We ran HSE06 at r2SCAN's lattice on the P<sub>Si</sub>–Ti<sub>Hf</sub> complex in hafnon (hafnium(IV) silicate) (charge +1, C2v symmetry) and found that its average P–O bond length over 4 bonds to the defect P is 1.539 Å.